initially pristine α-quartz SiO2(0001) siloxane surface in which 3.5 oxygen atoms per nm² have each been exchanged for 2 F, lateral cell area of 1.44 nm²
functional: r2SCAN+rVV10
remark: a rebuilt layer, which a real surface needn't reach
mean Bader charge before modification of surface Si bonded to 1 F of the added atoms: 3.35 e
final-state mean Bader charge of surface silicon bonded to 1 added F: 3.37 e
average initial length of the Si–O back bonds left unbroken by the modification, for surface Si atoms that bond to 1 added F: 1.608 Å
mean interatomic distance along intact Si–O back bonds in the modified surface, for surface Si binding 1 added F: 1.615 Å

titanium aluminide in P4/mmm, #123, free-standing wire, 0.47 nm across and running along [110],, indices of the four-atom cell, 3 atoms per repeat, as Al2Ti
functional: RPBE on rescaled r2SCAN geometries
remark: the relaxation wasn't fully converged
largest atomic moment, m_max: 1.24 μ_B
lowest site magnetic moment (largest moment taken as positive): 0.02 μ_B
summed site magnetic moments Σm_i per 3-atom cell: 1.28 μ_B

the gas-phase dissociation Zr(OEt)3⁺ → Zr(OEt)2⁺ + OEt
functional: ωB97M-V//ωB97X-D3(BJ)
remark: not checked against measurements; a structure keeps a stray imaginary mode
dissociation energy at 0 K: 5.01 eV

gaseous Sc(OMe)2, name: dimethoxoscandium
functional: ωB97M-V without VV10//ωB97X-D3(BJ)
net dipole moment: 0.09 D

IGZO in P2/m, #10, defect pair of an aluminum dopant on a gallium site and an interstitial fluorine atom (Al(Ga)–F(i)), Ga and Zn ordered in rows, charge +2, spin 3/2, about C1 symmetry, nucleus: Zn with 4 O at 1.94 to 2.00 Å, 4.23 Å from the atom with the most spin
functional: HSE06 hybrid DFT
remark: the isotropic part lacks core polarization
smallest-magnitude principal value of the ⁶⁷Zn hyperfine tensor: -6.89 MHz
intermediate-magnitude principal value of the ⁶⁷Zn hyperfine tensor: -7.90 MHz
largest-magnitude principal value of the ⁶⁷Zn hyperfine tensor: -8.36 MHz

bare copper(111), reaction Hf(NEtMe)4 → C12H31HfN4* + H* (by C-H scission; Hf(NEtMe)4 = tetrakis(ethylmethylamido)hafnium) at a full inhibitor layer of acetylacetone (enol) (bound by Hacac → C5H7O2* + ½ H2; 2.7 per nm²), less one molecule per cell,, lateral cell area: 1.48 nm²
functional: optB88-vdW//r2SCAN+rVV10
remark: not checked against measurements; a product has no bond to the surface, and might desorb; the inhibitors move aside, over an unknown barrier
reaction energy to the adsorbed products, relative to the separated reactants: -0.38 eV

amorphous indium gallium zinc oxide with an atomic ratio of In:Ga:Zn = 5:1:3, O atom (bonded to 3 In; to 3 In and 1 Ga without the defect; 3.22 Å from the defect) at an O vacancy holding two H (charge +2; as one H on metal and a hydroxyl; the missing O was bonded to 3 In and 1 Zn; nearest metals In at 2.1 Å, In at 2.1 Å, In at 2.6 Å, Zn at 2.7 Å and In at 3.6 Å)
functional: r2SCAN meta-GGA
remark: not checked against measurements; a learned potential made the glass; includes a lasting rearrangement of the glass; without the cell's charged background, about 0.2 eV higher per unit of positive charge; with the core hole its sign may differ
O 1s binding energy shift in the initial-state approximation, relative to the O mean in the pristine film: 0.04 eV
initial-state O 1s core-level shift (CLS) from the same atom's binding energy in the pristine structure: 0.07 eV

the reaction Ru(CH3NC(CH3)NCH2)(Me-amd)(CO)2* → Ru(Me-amd)(CO)2* + CH3NC(CH3)NCH2* on Ru(10-11), Me-amd: N,N'-dimethylacetamidinate
functional: rev-vdW-DF2
remark: this method missed its lab check
ETS − EIS, with the adsorbed reactant as initial state: 0.10 eV

gas-phase dissociative ionization e⁻ + Ni(MeCp)(OH) → Ni(MeCp) + OH⁺ + 2 e⁻
functional: PBE0-D3(BJ)//ωB97X-D3(BJ)
remark: not checked against measurements
thermodynamic threshold energy at 0 K: 17.06 eV

amorphous Al2O3 film surface with an areal OH density of 7.2/nm², reaction O-H* + MoO2Cl2 → O-MoO2Cl* + HCl at a full inhibitor layer of acetylacetone (enol) (bound by Hacac + OH* → C5H7O2* + H2O; 3.6 per nm²), supercell area 1.11 nm², p_gas = 10 Pa
functional: transition-state theory on HSE06-D3(BJ)//r2SCAN+rVV10
remark: not checked against measurements; one patch of a glass that a learned potential made; the slab has a lower form; with estimated vibrations
log10 of the net turnover frequency in s⁻¹ at 250 °C, neglecting competing reactions: -7.7
log10 of the net turnover frequency in s⁻¹ at 400 °C, neglecting competing reactions: -6.1
log10 of the net turnover frequency in s⁻¹ at 550 °C, neglecting competing reactions: -5.0

Y_Hf–V_O pair at the 180° (100) DW in polar o-phase HfO2 (Pca2_1), with tetragonal displacements continuing across the wall and no slip of the polar layers, defect associate of charge +1 occupying (0, 0, 0) and (0.25, -0.25, -0.25) in reduced coordinates of the nonpolar parent, 3-fold coordinated oxygen site, 51 Å² of wall per associate
functional: PBEsol on r2SCAN+rVV10 geometries
remark: not checked against measurements; uncorrected for its images' field, which can attract the wall
unsigned energy difference of the defect between the two domains: 0.223 eV

gaseous SiCl2(NiPr2), name: dichloro(diisopropylamido)silicon
functional: ωB97M-V without VV10//ωB97X-D3(BJ)
net dipole moment: 3.29 D